First-principles data

CaCuSn (P4/nmm), Ni substituting for Cu, 1 in 8 | PBEsol+DMFT | largest paramagnetic-state d-shell local moment at long times: 0.084 μ_B | maximum instantaneous local moment of a d shell: 0.946 μ_B
monoclinic TiTa2Se4 (C2/m) | PBEsol+DMFT | largest paramagnetic-state d-shell local moment at long times: 0.996 μ_B | maximum instantaneous local moment of a d shell: 1.767 μ_B | quasiparticle mass enhancement 1/Z: 1.884